r2SCAN0 predicts that monoclinic Ba₂LuScAu₂Te₆ (C2/m) (remark: doubtful: the cell and its end members may not have kept one structure) has a mixing energy relative to BaScAuTe₃ and BaLuAuTe₃ in the Cmcm structure of -0.258 meV per atom.